Computed values

compound & symmetry & functional & largest local moment [μ_B] & μ_0M [T] & abs(P(E_F)) [%] & energy by which FM order is favored over the best competing order [meV per magnetic atom] \\
\hline
Ga2CrV & Fm-3m & DFT-r2SCAN & 3.19 & 0.11 & 58 & -198.7 \\